Computed values

Compound; Space group; Case; Method; Remark; Result
orthorhombic perovskite YGaO3; -; substitutional nitrogen impurity at the oxygen site, Wyckoff position 8d at (0.2, 0.55, 0.7); DFT-HSE06; further charges may be stable; "charge-state transition level (3+/+) referenced to the VBM 1.62 eV; charge-state transition level (3+/+) under the CBM 4.20 eV; charge-state transition level (+/0) referenced to the VBM 1.68 eV; charge-state transition level (+/0) under the CBM 4.13 eV; charge-state transition level (0/−) referenced to the VBM 2.28 eV; charge-state transition level (0/−) under the CBM 3.54 eV"
CrCo3P4(10-1); Pm, monoclinic; outermost layer P, subsurface P and 2 Co; DFT-r2SCAN; -; electron work function 5.36 eV